First-principles data

Formula; Symmetry; Case; Theory; Surface energy [J/m²]
orthorhombic ZrSrO3 (100); Pnma; slab thickness = 5.9 Å; MACE-MPA-0 (machine-learned potential); 0.93
rhombohedral AlGa3As4 (11-20); R3m; slab thickness = 8.0 Å; PBEsol; 0.71